DFT results

InAlO₃ [Cm, no. 8]
functional: PBEsol
unit cell dimension a: 12.04 Å
unit-cell parameter b: 3.133 Å
lattice parameter c: 5.906 Å
ρ: 5.690 g/cm^3
mean nearest-neighbour (NN) spacing: 1.896 Å
conventional unit cell angle β: 96.24 degrees